First-principles data

| crystal | case | method | mean net Bader charge of Nb [e] | mean net Bader charge of Hf [e] | mean net Bader charge of Ba [e] | mean net Bader charge of O [e] |
|---|---|---|---|---|---|---|
| polar orthorhombic (Pca21) HfO2 with Ba on 6.25% of the cation sites and Nb on 12.5% of the cation sites | stress-free, one quasi-random Hf26Nb4Ba2O64 cell | r²SCAN+rVV10 | 2.87 | 2.73 | 1.53 | -1.33 |